Simulation summary

[r2SCAN+rVV10] OH-terminated α-cristobalite SiO2(101) with 4.9 single Si-OH groups per nm², band of the Si-O stretch of O bonded to Hf and Si (mixed with the Hf-O stretch of O bonded to Hf and Si; one mode per cell) at the reacting site before the step O-Hf(OMe)3* → O-HfH(OMe)2* + H2C=O (earlier: Hf(OMe)4 monomer binds at O-H and loses OMe as MeOH), 1.6 nm² surface cell: mean internuclear distance r of the bonds taking part in the stretch = 1.603 Å, Cartesian IFC between the bonded atoms in the bond direction = 27.4 eV/Å², relative contribution of the named vibration to the band = 52 %